formula, system, method, remark, transition-state energy referenced to the vapor-phase reactant [eV]
the reaction HCOOH* → HCOO* + H* on Ru(0001) precovered with 1.3 hfac per nm², "1.59 nm² cell, hfac: hexafluoroacetylacetonate", optB88-vdW//rev-vdW-DF2, the same calculation in rev-vdW-DF2 missed its lab check on clean surfaces' barriers; any barrier to entering the layer is left out, -0.64